At the DD-PBE0 on HSE06 geometries level, Zn incorporated on the Si sublattice (ZnSi) in 4H-carborundum in P6_3mc, No. 186 (4H polytype, charge 0, spin 1, on the hexagonal site of Si, about Cs symmetry, nucleus: C with 3 Si at 1.85 to 1.87 Å and 1 Zn at 2.12 Å, with the most spin) shows an isotropic ¹³C hyperfine coupling constant of 17.4 MHz, a dipolar ¹³C hyperfine coupling constant T (A∥ = a_iso + 2T) of 18.2 MHz and a N↑ − N↓ in the atom's Voronoi cell of 0.399 electrons.
According to optB88-vdW//rev-vdW-DF2, atomic H on Cp-precovered Mo(110) (2.3 Cp/nm²) (periodic surface cell of 1.75 square nanometres) (remark: the same calculation in rev-vdW-DF2 missed its lab check on clean surfaces; the clean surface's cell may differ in width) has a change in adsorption energy relative to the clean surface (positive = weaker binding) of 0.01 eV.
According to transition-state theory on optB88-vdW//r2SCAN+rVV10, the reaction WOCl4 → WOCl3* + Cl* at a full inhibitor layer of butanethiol (bound by BuSH → C4H9* + S* + ½ H2; 2.7 per nm²) on clean W(110) (cell footprint 1.48 nm², gas pressure set to 10 Pa) (remark: not checked against measurements; an unconfirmed saddle; each molecule is taken to wait as the bound ion; the adsorbed precursor is ionized, so this holds only at about one per cell; the inhibitors move aside, over an unknown barrier; the product can fall back, so it assumes a further step that takes 1 s; the top may be a constrained point on the way into the layer; with estimated vibrations) has a log10 of the net rate per site in s⁻¹ at 250 °C, ignoring competing reactions of 4.0, a log10 of the net rate per site in s⁻¹ at 400 °C, ignoring competing reactions of 1.9 and a log10 of the net rate per site in s⁻¹ at 550 °C, ignoring competing reactions of -1.0.
At the transition-state theory on rev-vdW-DF2//r2SCAN+rVV10 level, the reaction O-H* + Hf(NMe2)4 → O-Hf(NMe2)3* + HNMe2 (Hf(NMe2)4 = tetrakis(dimethylamido)hafnium) at a full inhibitor layer of (3-aminopropyl)triethoxysilane (bound by APTES + H* → SiC7H18NO2* + C2H6O; 1.4 per nm²) on a-SiO2 slab with 4.1 surface OH per nm² (cell footprint 1.45 nm², gas pressure set to 10 Pa) (remark: not checked against measurements; from a constrained structure, not a true saddle; one patch of a glass that a learned potential made; the slab has a lower form; with estimated vibrations) shows an Arrhenius Ea of the reaction from the adsorbed state at 250 °C of 0.54 eV, a log10 of the rate constant from the adsorbed state in s⁻¹ at 250 °C of 7.4, a log10(k_rev/s⁻¹) at 250 °C of 10.6 and a log10 of the reaction probability per surface collision at 250 °C of -7.0.